Simulation summary

4H-SiC (P63mc), interstitial C, 4H polytype, charge 0, spin 1, about Cs symmetry, nucleus: C with 4 Si at 1.85 to 1.91 Å, 3.75 Å from the atom with the most spin, mean of 4 alike; r²SCAN on HSE06 geometries (remark: in a test radical the isotropic part was over 25% off the all-electron value); isotropic ¹³C hyperfine coupling constant: 18.1 MHz; dipolar ¹³C hyperfine coupling constant T (A∥ = a_iso + 2T): 1.61 MHz
α-quartz silicon dioxide (P3_221, No. 154), C-on-Si substitution adjacent to an O interstitial (C_Si–O_i), charge +1, spin 1/2, about C1 symmetry, nucleus: C with 3 O at 1.27 to 1.28 Å, part of the defect, 3.01 Å from the atom with the most spin; HSE06; isotropic ¹³C hyperfine coupling constant: -0.05 MHz; dipolar ¹³C hyperfine coupling constant T (A∥ = a_iso + 2T): 0.66 MHz; atomic spin population (Voronoi partitioning): -0.001 electrons
cubic diamond (carbon), Cu at a substitutional site (Cu_C), charge 0, spin 3/2, about Td symmetry, nucleus: C with 4 C at 1.53 to 1.54 Å, 5.05 Å from the atom with the most spin, mean of 12 alike; PBEsol on HSE06 geometries; isotropic ¹³C hyperfine coupling constant: 1.44 MHz; dipolar ¹³C hyperfine coupling constant T (A∥ = a_iso + 2T): 0.45 MHz; atomic spin population (Voronoi partitioning): 0.007 electrons